formula	space group	functional	E$_g$^dir − E$_g$ (DD-r2SCANH) [eV]
LaBN$_2$	P$\bar{1}$	DD-r2SCANH with spin-orbit coupling	0.23
β-NaFeO2-type CdGeN$_2$	-	DD-r2SCANH with spin-orbit coupling	0.00
Ag$_2$GaAlS$_4$ (silver gallium aluminum sulfide)	I$\bar{4}$	DD-r2SCANH with spin-orbit coupling	0.00
CuAl$_3$P$_2$Se$_2$	P$\bar{4}$m2	DD-r2SCANH with spin-orbit coupling	0.00
Ca$_3$SbI$_3$	I4$_1$32	DD-r2SCANH with spin-orbit coupling	0.00
Y$_3$ScO$_6$ (yttrium scandium oxide)	R$\bar{3}$	DD-r2SCANH with spin-orbit coupling	0.00